Computed values

BaSiP₂O₈ (space group C2/m), substitutional Ga on the Si site (Ga_Si), substitution level 1/4 by r2SCAN+rVV10 (remark: doubtful: it includes the strain energy of another functional's geometry) → substitution energy E_sub 4.74 eV